Q: What does mBJ give for $\mathrm{V_{Li}}^{×}$ (site 5 of 5) in monoclinic Li$_8$TeSe$_3$O$_{16}$ (space group P2, monoclinic) (28-atom cell)?
A: The total spin magnetic moment of the cell is 1 μB.